Computed values

The band of the bend of CH bonded to two C and Hf (mixed with the C-C stretch of CH bonded to two C and Hf; the highest in wavenumber of 5 such; 4 modes per cell) at the reacting site after the step O-Hf(C5H5)2Cl* + H2O → O-Hf(C5H5)2(OH)* + HCl (earlier: HfCp2Cl2 binds at O-H and loses Cl as HCl) on α-cristobalite SiO2(101) with 4.9 single silanols per nm² (1.6 nm² cell) was studied in r2SCAN+rVV10 (remark: not checked against measurements; the product may have lower forms), where its out-of-plane IR intensity per cell equals 2.7 km/mol.